Calculated properties

[HSE06 hybrid DFT] MgZrIrAl in F-43m, no. 216, yttrium dopant on a zirconium site, 1 of 8 replaced: calculated max. energy gap near EF = 1.234 eV, calculated highest occupied to lowest unoccupied eigenvalue gap = 0.000 eV
[r2SCAN meta-GGA] Zn₂SSe in Pm, no. 6, neutral selenium on the sulfur site (site 3 of 4), 32-atom cell, chemical potentials of the pure elements: E_f = 0.32 eV
[WC] InSbO₃, mercury dopant on an indium site in a sheet, 1 of 6 replaced (remark: doubtful: the moment doesn't fit the electron count, so bands are partly filled on this k-mesh): total magnetic moment per cell = 0.886 μB, largest local spin magnetic moment μ_spin = 0.070 μB
[HSEsol] La₅PSb₄(100) slab in I4/mmm, no. 139, 9.0 Å thick film (remark: doubtful: it includes the strain energy of another functional's geometry): surface energy = 1.03 J m⁻²
[LDA (VWN)] YAu₃ in Pmmn, no. 59: near-Fermi-level density of states (DOS, window half-width ≈ 0.4 eV) = 0.364 states/eV per atom
[HSE06 hybrid DFT] ScGa₅N₆ in P3m1, no. 156, arsenic dopant on a nitrogen site (site 2 of 6), 1 of 18 replaced: calculated max. energy gap near EF = 2.210 eV, calculated highest occupied to lowest unoccupied eigenvalue gap = 2.210 eV
[r2SCAN meta-GGA] Tl₃AsSe₃ (thallium arsenic selenide) in R3m, no. 160, (11-20)-oriented surface, 14.7 Å thick film: mean nearest-neighbour (NN) spacing = 2.694 Å, slab thickness between the outermost nuclei = 14.06 Å, shortest interatomic distance d_min = 2.369 Å
[DFT-LDA] Lu2MoO6 in I-42m: calculated max. energy gap near EF = 3.496 eV, calculated highest occupied to lowest unoccupied eigenvalue gap = 3.496 eV
[HSE06 hybrid DFT] Nb₃Mo₃PtAl in R3, no. 146, zinc dopant on an aluminum site, 1 of 4 replaced: energy of substitution = 1.11 eV
[r2SCAN meta-GGA] MgYAl in P31m, Ga substituting for Al (next to 3 Mg and 6 Y), 1 in 9: energy of substitution = -0.63 eV
[DFT-LDA] GaAl₅P₆ in P31m, no. 157, neutral phosphorus vacancy (site 1 of 3), 36-atom cell, chemical potentials of the pure elements (remark: doubtful: it includes the strain energy of another functional's geometry): E_f = 3.86 eV
[HSE06 hybrid DFT] Ta₃Nb₄(110) slab in I4/mmm, no. 139, 9.3 Å thick film: work function = 4.84 eV
[LAK] Cr₃MoC₂ in Fmm2, no. 42: calculated E_gap = 0.00 eV
[GGA-PBEsol] YbZnSn, (11-20)-oriented film, approx. thickness 9 Å, Pb instead of the outermost Sn: mean nearest-neighbour (NN) spacing = 2.816 Å, thickness between the outermost atoms = 7.498 Å, substituent–host nearest-neighbor distance in the film = 2.780 Å
[PET-OMat-S (machine-learned potential)] VNbO4 in Cmm2, (100) surface, 9.9 Å film: surface energy = 1.21 J m⁻²
[r2SCAN meta-GGA] scheelite zirconium germanate, zinc dopant on a zirconium site, 1 of 8 replaced: total magnetic moment per cell = 2 μB, largest local spin magnetic moment μ_spin = 0.190 μB
[SevenNet-l3i5 (machine-learned potential)] Mg₂Ge₂P₃Sb in C2, no. 5: bulk modulus B = 56 GPa
[GGA-PBEsol] BeZnSe₂ in P-4m2, no. 115, neutral beryllium self-interstitial, 32-atom cell, chemical potentials of the pure elements: E_f = 3.13 eV
[r2SCAN meta-GGA] Sr₂Au₄Zn₃Ga in P-4m2, no. 115, neutral zinc vacancy (4-fold site), 30-atom cell, chemical potentials of the pure elements: E_f = 0.75 eV
[r2SCAN meta-GGA] Cu₆HfZr₂As₆ in P-31m, no. 162: crystallographic density Dx = 7.730 g cm⁻³, mean nearest-neighbour (NN) spacing = 2.466 Å, unit cell dimension a = 6.825 Å, c = 6.346 Å, mean bond length at the Hf site for 6-fold coordination = 2.745 Å, mean bond length at the Zr site for 6-fold coordination = 2.768 Å
[MACE-MPA-0 (machine-learned potential)] Ta₂Ni₉Al in P4/mmm, no. 123, neutral tantalum vacancy, 48-atom cell, chemical potentials of the pure elements: E_f = 2.06 eV
[BEEF-vdW] HgZn₃Te₄(010) slab in Cm, no. 8, 4.4 Å thick film: calculated E_gap = 1.91 eV
[optB88-vdW] Ta3RuSe8 in Cm, neutral Ta vacancy (site 1 of 2), 24-atom cell: near-Fermi-level density of states (DOS, window half-width ≈ 0.4 eV) = 0.597 states/eV per atom
[PBEsol+SOC] Sr₂PtAuAl₁₂ in I4/mmm, no. 139: near-Fermi-level density of states (DOS, window half-width ≈ 0.4 eV) = 0.249 states/eV per atom, formation energy referenced to the P4/mmm phases of SrPtAl₆ and SrAuAl₆ = -6.471 meV atom⁻¹